Calculated properties

bixbyite Y₂O₃, vacant O site, charge -1, spin 1/2, about C1 symmetry, nucleus: Y with 6 O at 2.25 to 2.34 Å, 3.85 Å from the atom with the most spin
functional: DD-PBE0 on HSE06 geometries
remark: hardly checked against measurements for such a metal; the orbital term is left out, and may be large; the isotropic part lacks core polarization
isotropic ⁸⁹Y hyperfine coupling a: -11.7 MHz
axial ⁸⁹Y hyperfine coupling b (A∥ = a + 2b): -0.81 MHz